Within r2SCAN+rVV10, orthorhombic Ba3GeSe5 in Pnma is found to have a heat of formation of -1.78 eV per atom.

tetragonal Ni6SiAs in P4/mmm was studied in r2SCAN meta-GGA, where its second-order elastic constant C11 equals 327 GPa, its second-order elastic constant C12 equals 170 GPa, its second-order elastic constant C13 equals 168 GPa, its second-order elastic constant C33 equals 323 GPa, its second-order elastic constant C44 equals 105 GPa and its second-order elastic constant C66 equals 114 GPa.

Within r2SCAN meta-GGA, hexagonal Y5CuPb3 in P6_3/mcm is found to have a 400–700 nm absorption cross section per volume of a sphere in water in the small-particle limit of 16 μm²/μm³ and a 700–1350 nm absorption cross section per volume of a sphere in water in the small-particle limit of 5.4 μm²/μm³.

Within r2SCAN meta-GGA, tetragonal SrAlF5 in I4/m is found to have a mean Bader charge on strontium atoms of 1.76 e, a mean Bader charge on aluminum atoms of 2.64 e and a mean Bader charge on fluorine atoms of -0.88 e.

cubic Y3ScO in Pm-3m was studied in r2SCAN meta-GGA (remark: metallic, and in good metals electrons carry most of the heat), where its κel at room temperature from the Wiedemann–Franz relation equals 9.4 W m-1 K-1, its K/μ equals 1.76, its longitudinal elastic wave velocity (vl) equals 4.99 km s⁻¹, its sound velocity vT (shear mode) equals 2.84 km s⁻¹, its Debye-averaged speed of sound equals 3.16 km s⁻¹, its θ_Debye equals 328 K and its minimum lattice thermal conductivity equals 0.72 W m-1 K-1.

Within r2SCAN+U shifted to the HSE06 gap, 2H-BaNiO3 in P63/mmc is found to have a long-wavelength refractive index of 2.35, a clamped-ion dielectric permittivity ε(∞) of 5.53, a refractive index at 589 nm of 2.51, a Δn(λ → ∞) of 0.257, a birefringence value (Δn) at λ = 589 nm of 0.316 and a νd of 10.

Within r2SCAN+rVV10, hexagonal BaAgAs in P-6m2 is found to have an electron effective mass for density of states calculations of 0.083 m₀, a CB effective density of states at room temperature of 6e+17 cm^-3, an E_CB2 − E_CB1 of 0.60 eV, a valence-band hole effective mass of 0.21 m₀, a m*_DOS,h of 0.41 m₀ and an effective density of states in the valence band at room temperature of 6.5e+18 cm^-3.

Within r2SCAN meta-GGA, cubic Ni8IrS8 in Fm-3m is found to have an ε″ (interband, 3 eV) of 9.6 and an ε″ (interband, 5 eV) of 4.6.

Within r2SCAN meta-GGA, Mg5Ir in C2/m is found to have an average volume per atom of 19.3 A^3/atom.

tetragonal Cu4ScS4 in I-42m was studied in r2SCAN meta-GGA, where its per-atom electron population of the occupied Cu(3d) states equals 9.7, its centre of gravity of the occupied Cu 3d states with respect to the Fermi energy equals -2.04 eV, its per-atom electron population of the occupied Sc(3d) states equals 2.0, its per-atom electron population of the occupied S(3p) states equals 4.9 and its centre of gravity of the occupied S 3p states with respect to the Fermi energy equals -3.60 eV.

Within r2SCAN+rVV10, monoclinic RaSnS2 in P2_1/c is found to have a first-neighbor distance r(Sn–S) of 2.51 Å and a first-neighbor distance r(Ra–S) of 3.22 Å.

Within r2SCAN meta-GGA, trigonal La3Rh9B2As in P-3m1 is found to have a free-carrier plasma energy without interband screening of 2.70 eV, a minimum unscreened ħω_p over polarizations of 2.58 eV, a lowest plasmon excitation energy of 12.19 eV, a fraction of incident sunlight absorbed by an opaque specimen of 48 %, a visible transmittance T_vis at a film thickness of 10 nm of 23 % and a spectral width of the indefinite-permittivity range of 0.00 eV.

Within r2SCAN meta-GGA, monoclinic Ba2Cu2US5 in C2/m is found to have a per-atom electron population of the occupied Ba(5p) states of 6.0, a centroid of the occupied Ba 5p PDOS (E_VBM = 0) of -13.39 eV, a per-atom electron population of the occupied Cu(3d) states of 9.7, a centroid of the occupied Cu 3d PDOS (E_VBM = 0) of -2.43 eV, a per-atom electron population of the occupied U(6d) states of 2.5 and a per-atom electron population of the occupied U(5f) states of 2.9.

triclinic C20H22CuN4O8 in P-1 was studied in r2SCAN+rVV10, where its per-atom electron population of the occupied C(2p) states equals 2.7, its centroid of the occupied C 2p PDOS (E_VBM = 0) equals -5.37 eV, its per-atom electron population of the occupied O(2p) states equals 4.9 and its centroid of the occupied O 2p PDOS (E_VBM = 0) equals -4.09 eV.

Ca2MnAl2Si3O12(OH) in P21/m was studied in r2SCAN+U, where its average volume per atom equals 10.5 A^3/atom.

Within r2SCAN meta-GGA, orthorhombic RbPdU2S4 in Cmcm is found to have a per-atom electron population of the occupied Rb(4p) states of 6.0, a centre of gravity of the occupied Rb 4p states with respect to the Fermi energy of -11.60 eV, a per-atom electron population of the occupied Pd(4d) states of 9.2, a centre of gravity of the occupied Pd 4d states with respect to the Fermi energy of -2.90 eV, a per-atom electron population of the occupied U(6d) states of 2.3 and a per-atom electron population of the occupied U(5f) states of 3.0.